Simulation summary

r2SCAN gives SrRhAl4Si2 in P4/mmm a bulk modulus B_0 of 96 GPa.

PET-MAD-S 1.6 (machine-learned potential) predicts that PbSiN2 in I-42d has a ΔH_f of -0.5 eV atom⁻¹.

r2SCAN predicts that Ga2SiTe in I-42d has a ΔH_f of -0.2 eV atom⁻¹.

r2SCAN predicts that Ag2Al2Se2TeS in P1 (at 6 GPa) has a minimum optical phonon frequency ω_min at the Γ point (imaginary modes negative) of 26.59 cm^-1, a relative permittivity ε_r (electronic contribution, averaged over directions) of 6.689 and an orientationally averaged refractive index in the long-wavelength limit of 2.586.